Computed values

free-standing ZrO<sub>2</sub> slab (parent phase: polar orthorhombic Pca21, orientation: (111), cation layers: 5), polar axis [001], coverage of 2 H<sub>2</sub>O per 46 Å² on each face, with 1 H⁺ per 46 Å² shifted from the positive face to the negative face; one-shot HSE06 on r2SCAN+rVV10 orbitals and geometries (remark: not checked against measurements; sensitive to the arrangement of H; the k-mesh can miss a band edge); electron affinity (from the bulk band edge, polarization's positive face): 1.24 eV; electron affinity (from the bulk band edge, polarization's negative face): 1.72 eV
antipolar o-Hf<sub>0.5</sub>Zr<sub>0.5</sub>O<sub>2</sub> (100) film (Pbca, freestanding, 6 cation layers thick), planes indexed in a 10.0 × 5.2 × 5.1 Å lattice, alternating hafnium and zirconium planes, NH replacing oxygen at 1 site(s) per 27 Å² on each face; r2SCAN+rVV10 (remark: not checked against measurements; sensitive to the arrangement of H; the k-mesh can miss a band edge); electron affinity (from the bulk band edge, mean of both faces): 2.52 eV
free-standing HfO<sub>2</sub> slab (parent phase: polar orthorhombic Pca21, orientation: (001), cation layers: 6), polar axis [001], coverage of 1 H<sub>2</sub>O per 26 Å² on each face, with 1 H⁺ per 26 Å² shifted from the positive face to the negative face; HSE06 on r2SCAN+rVV10 geometries (remark: not checked against measurements; sensitive to the arrangement of H; the k-mesh can miss a band edge); electron affinity (from the bulk band edge, polarization's positive face): 1.52 eV; electron affinity (from the bulk band edge, polarization's negative face): 0.22 eV